Calculated properties

Within DFT (LDA), hexagonal Y₈Pd (#189) (-2.4% (0001) biaxial strain) is found to have an electronic density of states near the Fermi level (within about 0.2 eV) of 1.251 states/eV per atom.

rhombohedral Sn₂Cd₃Te₅ (#166) was studied in DFT-PBEsol, where its electronic density of states near the Fermi level (within about 0.2 eV) equals 0.228 states/eV per atom.

trigonal La₃BiSe₂ (#164) (1 GPa) was studied in vdW-DF2, where its electronic density of states near the Fermi level (within about 0.2 eV) equals 0.653 states/eV per atom.

Within DFT-HSE06, tetragonal Y₂PdMn₃In₄ (#115) is found to have an electronic density of states near the Fermi level (within about 0.2 eV) of 0.397 states/eV per atom, a spin polarization around the Fermi energy of -1.70 % and a maximum local spin moment of 4.550 μB.

hexagonal V₃Ga (vanadium-gallium) (#194) (lattice parameters set to V₃Sn values) was studied in DFT (LDA), where its electronic density of states near the Fermi level (within about 0.2 eV) equals 1.725 states/eV per atom and its maximum local spin moment equals 0.000 μB.

tetragonal Au₅Ni₂ (#139) (2 GPa) was studied in optPBE-vdW, where its electronic density of states near the Fermi level (within about 0.2 eV) equals 0.650 states/eV per atom, its spin polarization around the Fermi energy equals -41.24 % and its maximum local spin moment equals 0.383 μB.

Within r2SCAN+rVV10, tetragonal Ru₂Mo₂Si₃Ge (#99) (lattice parameters set to Co₂Mo₂Si₃Ge values) (remark: doubtful) is found to have an electronic density of states near the Fermi level (within about 0.2 eV) of 0.556 states/eV per atom.

Within DFT-r2SCAN, orthorhombic TiZr₂C₂ (#71) (lattice parameters set to HfZr₂C₂ values) is found to have an electronic density of states near the Fermi level (within about 0.2 eV) of 0.529 states/eV per atom, an isotropic shear modulus μ (Hill approximation) of 91.48 GPa, a polycrystalline Young's modulus (Hill) of 221.3 GPa, a Poisson's ratio (Voigt–Reuss–Hill average) of 0.210, a vL (polycrystal) of 6.747 km s⁻¹ and a transverse sound velocity vt of the polycrystalline aggregate of 4.089 km s⁻¹.

Within WC, trigonal BaMoBiO₆ (#149) (lattice parameters set to BaMoSbO₆ values) is found to have an electronic density of states near the Fermi level (within about 0.2 eV) of 0.329 states/eV per atom.

cubic LaP (lanthanum monophosphide) (#225) (lattice parameters set to AmP values) was studied in PBEsol+SOC, where its electronic density of states near the Fermi level (within about 0.2 eV) equals 0.151 states/eV per atom.

Within DFT-r2SCAN, orthorhombic TiTaNb₃ (#42) is found to have an electronic density of states near the Fermi level (within about 0.2 eV) of 1.501 states/eV per atom.

Within DFT (LDA), cubic WMnFeAl (#216) is found to have an electronic density of states near the Fermi level (within about 0.2 eV) of 0.265 states/eV per atom and an average electron speed at the Fermi level of 2.221 10⁵ m/s.

Within DFT-PBEsol, rhombohedral MgLuPd₄In₂ (#166) (uniaxially strained by +1.5% along [0001]) is found to have an electronic density of states near the Fermi level (within about 0.2 eV) of 0.374 states/eV per atom, an E_strain of 1.863 meV per atom and an applied uniaxial stress (σ > 0 for tension) of 2.184 GPa.

tetragonal BaPtCdGa₂ (#119) (uniaxially strained by -1.5% along [110]) was studied in DFT-PBEsol, where its electronic density of states near the Fermi level (within about 0.2 eV) equals 0.669 states/eV per atom, its E_strain equals 0.588 meV per atom and its applied uniaxial stress (σ > 0 for tension) equals -0.546 GPa.

CaZn2Si2 (I4/mmm) was studied in OFR2, where its electronic density of states near the Fermi level (within about 0.2 eV) equals 0.183 states/eV per atom.

orthorhombic PtAu₄Cu₃ (#47) (lattice parameters set to NiAu₄Cu₃ values) was studied in DFT-r2SCAN, where its electronic density of states near the Fermi level (within about 0.2 eV) equals 0.331 states/eV per atom, its isotropic shear modulus μ (Hill approximation) equals 29.95 GPa, its polycrystalline Young's modulus (Hill) equals 85.90 GPa, its Poisson's ratio (Voigt–Reuss–Hill average) equals 0.434, its vL (polycrystal) equals 3.899 km s⁻¹ and its transverse sound velocity vt of the polycrystalline aggregate equals 1.329 km s⁻¹.